First-principles data

DFT-PBEsol gives GaAl3AsPSb2 (space group Cm) a bulk modulus of 63 GPa.
DFT-PBEsol predicts that BeHg4Se5 (space group I-4) has a bulk modulus of 56 GPa.
DFT-PBEsol predicts that NiBi4 (space group P4/nbm) has a bulk modulus of 58 GPa.
SG4 gives spinel MgGa2O4 (space group Fd-3m) a bulk modulus of 176 GPa. Experimentally, it has a bulk modulus of 192 GPa (spinel, single crystal, 298 K, calculated from measured stiffnesses).
SevenNet-l3i5 (machine-learned potential) predicts that SrRuPb2O6 (space group P21/c) has a bulk modulus of 74 GPa.
MACE-MPA-0 (machine-learned potential) gives Cs2Li3I5 (space group C2/m) a bulk modulus of 10 GPa.
DFT-PBEsol gives In6Ti5 (space group Immm) a bulk modulus of 97 GPa.
DFT-PBEsol gives Na3TlI4 (space group Cmmm) a bulk modulus of 17 GPa.
DFT-PBEsol predicts that Al3CuPt (space group P3m1) has a bulk modulus of 135 GPa.
EAM (force field) gives Co6FePd2 (space group C2/m) a bulk modulus of 169 GPa.
DFT-PBEsol gives BiIrS (space group Pca21) a bulk modulus of 147 GPa.
PET-OMat-S (machine-learned potential) gives Fe5GaIr3Ni3 (space group C2) a bulk modulus of 123 GPa.
DFT-PBEsol predicts that Y6MnAs2 (space group P-62m) has a bulk modulus of 62 GPa.
DFT-PBEsol predicts that parkerite-type Bi2Rh3Se2 has a bulk modulus of 75 GPa.
PET-MAD-S 1.6 (machine-learned potential) predicts that HgMg2Te5Zn2 (space group Imm2) has a bulk modulus of 40 GPa.
DFT-PBEsol predicts that SrMgRh4 (space group F-43m) has a bulk modulus of 144 GPa.
MACE-MPA-0 (machine-learned potential) gives Na4O4Pt (space group I4/m) a bulk modulus of 38 GPa.
SevenNet-0 (machine-learned potential) gives CaH6RuSr (space group F-43m) a bulk modulus of 56 GPa.
DFT-PBEsol gives Hf6InN (space group R-3) a bulk modulus of 131 GPa.
DFT-PBEsol gives LaNi4O10Y3 (space group Pm) a bulk modulus of 163 GPa.
r²SCAN+D3(BJ) predicts that AlClSe (space group P3m1) has a bulk modulus of 25 GPa.
DFT-PBEsol gives Li2Se2Sr (space group P-3m1) a bulk modulus of 39 GPa.
GFN1-xTB (tight binding) gives Bi4SiTe7 (space group P-3m1) a bulk modulus of 65 GPa.
DFT-PBEsol gives BiLiSr (space group P4/nmm) a bulk modulus of 32 GPa.
r²SCAN+D3(BJ) predicts that S5SeW3 (space group Cm) has a bulk modulus of 60 GPa.
DFT-PBEsol gives GaPSr (space group Pnma) a bulk modulus of 48 GPa.
DFT-PBEsol predicts that B2NP (space group Pmn21) has a bulk modulus of 228 GPa.
PET-OMat-S (machine-learned potential) predicts that Al5B2N7 (space group R3m) has a bulk modulus of 215 GPa.
rVV10 gives Ga8TeSe3S4 (space group Cm) a bulk modulus of 31 GPa.
MACE-MPA-0 (machine-learned potential) predicts that GeO5Sc2 (space group I41/amd) has a bulk modulus of 147 GPa.
DFT-PBEsol gives RuPt4Pd (space group P4/mmm) a bulk modulus of 282 GPa.
PET-OMat-S (machine-learned potential) gives La4Se3S (space group Pm-3m) a bulk modulus of 67 GPa.